Computed values

Q: What does r2SCAN with spin–orbit coupling + Boltzmann transport with a constant mean free path give for orthorhombic CaAu2 (Imma) (crystal structure from r²SCAN, cell edges a, b, c in order of increasing length) (remark: not checked against measurements)?
A: The transverse orbital magnetoresistance Δρ/ρ (averaged over three axes, with field times mean free path at 100 T nm) is 2.3 %, the transverse orbital magnetoresistance Δρ/ρ (averaged over three axes, with field times mean free path at 1000 T nm) is 47 %, the longitudinal orbital magnetoresistance Δρ/ρ (averaged over three axes, with field times mean free path at 100 T nm) is 1.2 % and the longitudinal orbital magnetoresistance Δρ/ρ (averaged over three axes, with field times mean free path at 1000 T nm) is 21 %.

Task: estimate the r2SCAN with spin–orbit coupling + Boltzmann transport with a constant mean free path result for epsilon-NiIn (after r2SCAN structural relaxation) (remark: not checked against measurements).
Answer: transverse orbital magnetoresistance Δρ/ρ (averaged over three axes, with field times mean free path at 100 T nm) 0.76 %, transverse orbital magnetoresistance Δρ/ρ (averaged over three axes, with field times mean free path at 1000 T nm) 20 %, longitudinal orbital magnetoresistance Δρ/ρ (averaged over three axes, with field times mean free path at 100 T nm) 0.40 % and longitudinal orbital magnetoresistance Δρ/ρ (averaged over three axes, with field times mean free path at 1000 T nm) 10 %

Task: estimate the HSE06 + Boltzmann transport with a constant mean free path result for tetragonal zirconium silicon telluride (ZrSiTe) (P4/nmm) (after r2SCAN structural relaxation) (remark: not checked against measurements; without dispersion, so weakly bound layers or chains may lie too far apart).
Answer: transverse orbital magnetoresistance Δρ/ρ (averaged over three axes, with field times mean free path at 100 T nm) 3.4 %, transverse orbital magnetoresistance Δρ/ρ (averaged over three axes, with field times mean free path at 1000 T nm) 110 %, longitudinal orbital magnetoresistance Δρ/ρ (averaged over three axes, with field times mean free path at 100 T nm) 2.8 % and longitudinal orbital magnetoresistance Δρ/ρ (averaged over three axes, with field times mean free path at 1000 T nm) 58 %

Q: What does LAK + Boltzmann transport with a constant mean free path give for Nb5Sb4 (I4/m) (r2SCAN structure) (remark: not checked against measurements)?
A: The transverse orbital magnetoresistance Δρ/ρ (averaged over three axes, with field times mean free path at 100 T nm) is 3.7 %, the transverse orbital magnetoresistance Δρ/ρ (averaged over three axes, with field times mean free path at 1000 T nm) is 91 %, the longitudinal orbital magnetoresistance Δρ/ρ (averaged over three axes, with field times mean free path at 100 T nm) is 3.0 % and the longitudinal orbital magnetoresistance Δρ/ρ (averaged over three axes, with field times mean free path at 1000 T nm) is 56 %.

Task: estimate the LAK + Boltzmann transport with a constant mean free path result for monoclinic Nb6C5 (structure optimized with r2SCAN, axes chosen so that b > a > c) (remark: not checked against measurements).
Answer: transverse orbital magnetoresistance Δρ/ρ (averaged over three axes, with field times mean free path at 100 T nm) 2.2 %, transverse orbital magnetoresistance Δρ/ρ (averaged over three axes, with field times mean free path at 1000 T nm) 71 %, longitudinal orbital magnetoresistance Δρ/ρ (averaged over three axes, with field times mean free path at 100 T nm) 0.98 % and longitudinal orbital magnetoresistance Δρ/ρ (averaged over three axes, with field times mean free path at 1000 T nm) 20 %

Q: What does r2SCAN with spin–orbit coupling + Boltzmann transport with a constant mean free path give for Lu2Ni3Si5 (Ibam) (r2SCAN structure, axes c < a < b) (remark: not checked against measurements)?
A: The transverse orbital magnetoresistance Δρ/ρ (averaged over three axes, with field times mean free path at 100 T nm) is 4.4 %, the transverse orbital magnetoresistance Δρ/ρ (averaged over three axes, with field times mean free path at 1000 T nm) is 99 %, the longitudinal orbital magnetoresistance Δρ/ρ (averaged over three axes, with field times mean free path at 100 T nm) is 2.0 % and the longitudinal orbital magnetoresistance Δρ/ρ (averaged over three axes, with field times mean free path at 1000 T nm) is 34 %.

Task: estimate the HSE06 + Boltzmann transport with a constant mean free path result for LaPt5 (P6/mmm) (r2SCAN structure) (remark: not checked against measurements).
Answer: transverse orbital magnetoresistance Δρ/ρ (averaged over three axes, with field times mean free path at 100 T nm) 3.5 %, transverse orbital magnetoresistance Δρ/ρ (averaged over three axes, with field times mean free path at 1000 T nm) 69 %, longitudinal orbital magnetoresistance Δρ/ρ (averaged over three axes, with field times mean free path at 100 T nm) 1.9 % and longitudinal orbital magnetoresistance Δρ/ρ (averaged over three axes, with field times mean free path at 1000 T nm) 24 %

Task: estimate the r2SCAN with spin–orbit coupling + Boltzmann transport with a constant mean free path result for cubic Os3Sn7 (Im-3m) (after r2SCAN structural relaxation) (remark: not checked against measurements).
Answer: transverse orbital magnetoresistance Δρ/ρ (averaged over three axes, with field times mean free path at 100 T nm) 4.9 %, transverse orbital magnetoresistance Δρ/ρ (averaged over three axes, with field times mean free path at 1000 T nm) 150 %, longitudinal orbital magnetoresistance Δρ/ρ (averaged over three axes, with field times mean free path at 100 T nm) 2.4 % and longitudinal orbital magnetoresistance Δρ/ρ (averaged over three axes, with field times mean free path at 1000 T nm) 39 %